{"compound": "GeSb2Te4", "space_group": "C2/m", "method": "r2SCAN", "density of states within about 0.4 eV of the Fermi level [states/eV per atom]": 0.379}
{"compound": "In3PSb2", "space_group": "Imm2, no. 44", "system": "(010) slab, 13.4 Å thick film", "method": "PET-MAD-S 1.6+D3(BJ) (machine-learned potential)", "surface energy [J/m2]": 0.56}